Simulation summary

Sc3In2AlN6 (space group Pmm2), Ti substituting for Sc (site 2 of 3), 1 in 12 / vdW-DF-C09 (remark: doubtful) / net μ_spin per cell 0.345 Bohr magnetons / max. atomic spin moment m_s 0.111 Bohr magnetons
tetragonal Zr₆C₂N (space group P4₂/mnm, No. 136), (1 0 1) face, 9.5-Å-thick slab / HSE06 / E_vac − E_F 3.14 eV
monoclinic Sn₂Si₄C₃Ge₃ (space group Pm, No. 6), neutral Si vacancy (V(Si)) (site 3 of 4), 24-atom supercell / r²SCAN+rVV10 / D(E) averaged from about 0.4 eV below to about 0.4 eV above E_F 0.230 states/eV per atom
tetragonal GeSe₂ (space group I4̄2d, No. 122), C substitutional on Ge (C(Ge)), 1 out of 10 / HSE06 / calculated maximum bandgap in the neighbourhood of the Fermi energy 2.565 eV / calculated electronic gap between occupied and empty levels 2.565 eV [expt.: undoped GeSe2 (amorphous, glass): optical gap 2.24 eV (approximate)]
ScHf6N8 (space group Fm-3m) / MVS / D(E) averaged from about 0.4 eV below to about 0.4 eV above E_F 0.147 states/eV per atom
TaVSi2As2 (space group P4mm) / r²SCAN+SOC / calculated bandgap 0.00 eV
monoclinic AlInGa₆As₂Sb₆ (space group Cm, No. 8) / LDA (remark: doubtful: it includes the strain energy of another functional's geometry) / mixing enthalpy with respect to P3m1 InGa₃AsSb₃ and P3m1 AlGa₃AsSb₃ -0.520 meV/atom
RhPt3Zn4 (space group P4/mmm), Ga substituting for Zn, 1 in 16 / optB88-vdW (remark: doubtful: it includes the strain energy of another functional's geometry) / substitution energy E_sub -0.40 eV
Ti2GaC MAX phase (space group P63/mmc), Si substituting for C, 25% Si / r²SCAN-L / D(E) averaged from about 0.4 eV below to about 0.4 eV above E_F 0.549 states/eV per atom
monoclinic KCrO₂ (potassium chromium oxide) (space group C2/m, No. 12), Sn substitutional on Cr (Sn(Cr)), 1 out of 8 / TASK (remark: doubtful: the run may have ended in a false, metastable or unconverged electronic or spin state) / net μ_spin per cell 2.098 Bohr magnetons
La-Zn-Al compound La₃Zn₂Al, (110) film, thickness of about 13 Å, with substitution of the outermost Al by Ga / GGA-PBEsol / D(E) averaged from about 0.2 eV below to about 0.2 eV above E_F 0.905 states/eV per atom
La2Ir4AlSn3 (space group P-4m2), neutral Al-on-Ir antisite (site 3 of 3), 30-atom cell, from the pure elements / PET-MAD-S 1.6 (machine-learned potential) / defect formation enthalpy ΔH_f 0.89 eV
orthorhombic Sc-Pt-Au compound Sc₄PtAu₃ (space group Pmmm, No. 47), neutral Au vacancy (V(Au)) (8-fold site), 32-atom supercell / r²SCAN / mean radial displacement of the defect's first coordination shell (positive outward) -0.046 Å / largest atomic shift in the host crystal 0.222 Å
tetragonal Ag₃InAl₂Se₆ (silver indium aluminum selenide) (space group I4̄, No. 82), Pb substitutional on Al (Pb(Al)) (site 3 of 3), 1 out of 4 / r²SCAN+rVV10 (remark: doubtful: it includes the strain energy of another functional's geometry) / substitution energy E_sub 2.29 eV
HfPd2Au6, (100) film, about 12 Å thick (on the ordered crystal's own axes) / WC / calculated bandgap 0.00 eV
trigonal CdGa₂HfO₆ (cadmium gallium hafnium oxide) (space group P3̄m1, No. 164), (112̄0) face, 3.4-Å-thick slab / GGA-PBEsol / surface energy 0.59 J/m²